Crystal  Space group  System  Method  Remark  Result
Co–Ni pair (neutral atoms, isolated)  -  vs. E_cm, classical scattering on the repulsive part of V(r), lowest state found  scalar-relativistic ωB97M-V  not checked against measurements  MTCS at 100 eV 3.16 Å²; MTCS at 300 eV 1.97 Å²; MTCS at 1000 eV 1.06 Å²; MTCS at 3000 eV 0.565 Å²
wz-GaN:Sr,Hf with 25% Sr and 25% Hf as percentages of all cation sites  -  fully relaxed, single Ga₂₄Sr₁₂Hf₁₂N₄₈ SQS  r2SCAN+rVV10  not checked against measurements  thickness-extensional coupling factor squared, k_t² 13.2 %
alpha-quartz SiO₂  P3₂21  Mg–B complex (Mg_{Si}–B_{Si}), charge -2, spin 1/2, about C1 symmetry, nucleus: Mg with 4 O at 1.87 to 2.00 Å, part of the defect, 2.0 Å from the atom with the most spin  r2SCAN on HSE06 geometries  -  C_Q(²⁵Mg) 9.48 MHz; integrated spin magnetization in the atom's Voronoi volume -0.002 electrons
gaseous GeMe⁻  -  triplet, anion of: methylgermanium  ωB97X-D3(BJ)  -  distance between Ge and C 2.066 Å
orthorhombic Pca2_1 HfO₂ doped with Sn on 6.25% of the cation sites, with uncompensated vacancies on 1.56% of the O sites  -  mechanically free, single Hf₃₀Sn₂O₆₃ SQS, monodomain, long axis as 1, polarization as 3, sign of P taken from the fluorite reference  r2SCAN+rVV10  not checked against measurements  piezoelectric modulus e33 -1.38 C m⁻²; piezoelectric modulus e31 -1.87 C m⁻²; piezoelectric modulus e32 -1.61 C m⁻²; piezoelectric modulus e15 -0.30 C m⁻²; piezoelectric modulus e24 0.59 C m⁻²
sinoite (Si₂N₂O)  -  N-on-O antisite (N_{O}), charge 0, spin 1/2, about Cs symmetry, nucleus: Si with 1 O at 1.62 Å and 3 N at 1.72 to 1.73 Å, 3.14 Å from the atom with the most spin, mean of 2 alike  PBEsol on HSE06 geometries  -  integrated spin magnetization in the atom's Voronoi volume 0.000 electrons
diamond cubic Si  Fd-3m  Cd on Si's site, charge -1, spin 1/2, about Cs symmetry, nucleus: Si with 3 Si at 2.32 to 2.33 Å and 1 Cd at 2.61 Å, with the most spin  DD-PBE0 on HSE06 geometries  sensitive to the k-mesh  integrated spin magnetization in the atom's Voronoi volume 0.302 electrons
gaseous i-C3F7OCH3  -  name: heptafluoroisopropyl methyl ether  ωB97X-D3(BJ)  -  vibrational zero-point energy 2.265 eV
Σ33 (225)[1-10] symmetric tilt grain boundary in fcc Ir  -  -  r2SCAN  this method missed its lab check  grain-boundary energy γ_GB 1.268 J m⁻²; V_xs/A 0.24 Å
Ne–Al pair (neutral atoms, isolated)  -  lowest electronic state found, relative to the separated-atom limit  scalar-relativistic ωB97M-V  not checked against measurements  interaction potential at an internuclear distance of 0.4 Å 634.2 eV; interaction potential at an internuclear distance of 0.45 Å 466.3 eV; interaction potential at an internuclear distance of 0.5 Å 354.6 eV; interaction potential at an internuclear distance of 0.6 Å 225.9 eV; interaction potential at an internuclear distance of 0.7 Å 149.0 eV; interaction potential at an internuclear distance of 0.8 Å 88.41 eV
gaseous BHF2  -  name: difluoroborane  ωB97M-V//ωB97X-D3(BJ)  -  vertical ionisation energy (VIE) 14.21 eV
gaseous LaCp2(NH2)  -  -  PBE0-D3(BJ)  -  shortest La-C distance, centre to ligand 2.818 Å; longest center-to-ligand La-C distance 2.826 Å; central-atom-to-ligand La-N distance 2.268 Å; IAO net atomic charge on the central lanthanum atom 1.20 e; QTAIM atomic charge q(La) at the central atom 1.96 e
monoclinic HfO2  P21/c  In on Hf's site, charge -1  r2SCAN  -  Bader atomic charge at a single Hf site (distance to defect centre: 3.5 Å) 2.65 e; Bader atomic charge at a single Hf site (distance to defect centre: 3.6 Å) 2.65 e; Bader atomic charge at a single O site (distance to defect centre: 3.6 Å) -1.30 e; Bader atomic charge at a single Hf site (distance to defect centre: 3.9 Å) 2.63 e
otherwise adsorbate-free Si(001) 2×1 surface with one C atom in the subsurface directly under the adsorption site  -  reaction H* + H* → H2(g) (recombinative desorption) at neighbouring atoms of two dimers in one row (Si-H and Si-H), 2.36 nm² supercell  transition-state theory on HSE06-D3(BJ)//r2SCAN+rVV10  r2SCAN+rVV10 missed its lab check on barriers; a bare dimer is flat rather than buckled in some state; a state with two lone dangling bonds may have a lower, spin-polarized form  log k (base 10, s⁻¹), 400 °C -6.0; log k (base 10, s⁻¹), 600 °C -1.5; log k (base 10, s⁻¹), 800 °C 1.3; log k (base 10, s⁻¹), 1000 °C 3.3
m-ZrO₂  -  interstitial C atom (Cᵢ), charge +1, spin 1/2, about C1 symmetry, nucleus: O with 1 C at 1.40 Å and 3 Zr at 2.18 to 2.35 Å, 1.4 Å from the atom with the most spin  HSE06  this charge is never the stable one  spin-up minus spin-down p occupation in the atom's PAW sphere 0.052 electrons
tetragonal Mo₂N  I4₁/amd  vacancy-assisted Co migration, substitutional on the Mo site, paired with V_Mo  HSE06 on r2SCAN geometries  a hybrid on so coarse a k-mesh is unreliable in a metal  m_Co at the TS 1.73 Bohr magnetons
Σ11 (332)[1-10] symmetric tilt grain boundary in CsCl-type RhAl  -  -  PBEsol  not checked against measurements  grain-boundary energy, γ_GB 1.524 J m⁻²
free-standing monolayer h-BN with a Stone-Wales defect  -  72 atoms per periodic cell of the layer  r2SCAN+rVV10  -  highest filled level relative to the vacuum (upper face) -5.66 eV; lowest empty level relative to the vacuum (upper face) -1.74 eV
an isolated pair of neutral S and Mo atoms  -  lowest electronic state found, head-on collision, by centre-of-mass energy  scalar-relativistic r2SCAN  not checked against measurements  r_min at 1000 eV 0.538 Å; r_min at 3000 eV 0.3668 Å
a single Ir adatom at a close-packed step of Rh(100)  -  -  RPBE  the same calculation in r2SCAN+rVV10 missed its lab check on barriers  activation energy for adatom hopping on the upper terrace 1.142 eV; step-edge diffusion barrier (hopping along the step's foot) 0.840 eV; E_a for step descent by hopping (initial state at the upper step edge) 1.354 eV; additional step-edge barrier for hopping down, taken as descent saddle energy minus terrace saddle energy 0.303 eV; activation energy for step descent via the exchange mechanism, starting at the upper edge 0.842 eV; E_ES (exchange), descent saddle relative to terrace saddle -0.210 eV
NiSi₂  -  (110) facet, CaF2 type, unreconstructed, vicinal of (111), intact Si-Ni-Si terrace layer, lowest-energy edge (PBEsol, midpoint μ), min. CN = 6 at Ni, stoichiometric  RPBE on rescaled PBEsol geometries  not checked against measurements  E_surf 0.95 J m⁻²
an extra Ru atom in amorphous Y2Si2O7  -  charge +3, Fermi level at mid-gap, mean over cells' lowest sites  PBEsol on r2SCAN geometries  not checked against measurements; a learned potential made the glass  solution energy relative to bulk Ru 4.72 eV; solution energy relative to a free Ru atom -3.05 eV
single Ru adatom on Ru(0001) under 1.5% biaxial tensile strain  -  -  r2SCAN+rVV10  -  shortest adatom–Ru bond length at the global-minimum site 2.37 Å; adatom height at the lowest-energy site, relative to the outermost atom of the clean surface 1.66 Å; QTAIM (Bader) charge at the minimum-energy site -0.05 e; adatom spin moment magnitude (Hirshfeld) at the preferred adsorption site 0.83 Bohr magnetons; hcp versus fcc hollow energy difference, hcp minus fcc -0.404 eV
amorphous InGaZnO4 of low density (4.75 g/cm³)  -  In atom (neighbours O at 2.13, 2.15, 2.24 and 2.26 Å; H at 1.86 Å; nearest metal Zn at 3.11 Å; 1.86 Å from the defect) at interstitial H (charge -1; as H on metal; nearest metals In at 1.9 Å, Zn at 1.9 Å, In at 2.3 Å, Ga at 3.1 Å and In at 3.3 Å)  r2SCAN ΔSCF  not checked against measurements; a learned potential made the glass; usually not the lowest form at this charge; includes a lasting rearrangement of the glass; without the cell's charged background, about 0.2 eV higher per unit of positive charge  In 3d core-level shift (CLS) from the mean In binding energy in the pristine film 0.47 eV
reaction Sc(N(CH3)2)3* + H* → Sc(N(CH3)2)2* + HN(CH3)2* on Al/Sc-terminated Al3Sc(111)  -  -  r2SCAN+rVV10//rev-vdW-DF2  the same calculation in rev-vdW-DF2 missed its lab check; the saddle is only one stage's, and another may be higher; DFT didn't follow the whole path  E_act vs. separately adsorbed reactants 1.06 eV
intermediate in the aqueous cleavage of the Si-Br bond of Si(SiH3)3-Br (a cluster model of silicon after a halogen's etch) by HF2⁻  -  3 further explicit waters, etchant at 1 mol/L, associative path; at this point: adduct  ωB97M-V/SMD//B3LYP-D4  -  Si-Br WBO (bond to leaving group) 0.27; IAO net charge q(Si) of the central atom 0.42 e; leaving Br atom charge (IAO) -0.69 e; Wiberg bond index (WBI) for the new Si-F bond 0.44
gaseous Hdmamp  -  name: 1-dimethylamino-2-methyl-2-propanol  ωB97M-V//ωB97X-D3(BJ)  -  positive-ion energy change on relaxing from the neutral's geometry -1.04 eV
3-atom W cluster on θ-TaN(0001) with a full layer of NH in the sites of the next N  -  not reacted with the substrate  PBEsol  the same calculation in r2SCAN+rVV10 missed its lab check; rests on an intact structure that is metastable against reacting with the surface; an idealized termination  energy of the heaped or upright form less the flat-lying form -3.19 eV
gaseous C4H15O4Si4 (SMILES C[Si]1O[SiH](C)O[SiH](C)O[SiH](C)O1)  -  -  ωB97M-V//ωB97X-D3(BJ)  not checked against measurements  adiabatic electron affinity EA_ad 1.63 eV
O-covered NiAl(110) at a coverage of 17.3 O atoms/nm², starting from the clean surface  -  removal of one surface atom as NiO(g), 0.92 nm² supercell  rev-vdW-DF2//r2SCAN+rVV10  not checked against measurements; a rebuilt layer, which a real surface needn't reach; an upper bound; r2SCAN+rVV10's magnetism here may be an artefact  minimum removal energy over the sites sampled, any ligands coming from the surface 7.04 eV
polar Pca2₁ orthorhombic Hf₀.₅Zr₀.₅O₂  -  one Hf₁₆Zr₁₆O₆₄ quasi-random supercell as a single-domain (011) film, equibiaxial strain of +2%, Voigt axes set with 1 on the long axis and 3 on the polarization vector counted from the fluorite structure  r2SCAN+rVV10  not checked against measurements  stiffness coefficient C44 89 GPa; stiffness coefficient C55 76 GPa; stiffness coefficient C66 119 GPa
aqueous cleavage of the Zn-O bond of Zn(OH)(H2O)2-OZn(OH)(H2O)2 (a cluster model of an oxide of In, Ga, Zn or Sn, such as IGZO or ITO) by HO2⁻ (keeping its O-O bond)  -  3 additional explicit water molecules, 1 M etchant, pathway in which the metal first binds the incoming group  r2SCAN-D4/SMD//B3LYP-D4  this method missed its lab check; the metal has fewer neighbors than in many solids, so may react far more easily than its film; the metal may hold too few waters; ωB97M-V's barriers on metals are below measured ones; forms with a further bridge, which can be much lower, were left out  ΔG‡(25 °C, largest rise from reactants or any earlier minimum) 23.0 kJ/mol; base-10 logarithm of the per-bond Eyring rate in s⁻¹ at 25 °C and an etchant concentration of 1 mol L⁻¹ 8.8